[vdW-DF] Ga4AlAs5 in Cm, (010) surface, film 8.2 angstroms in thickness: valence band maximum below the vacuum level = 5.1 eV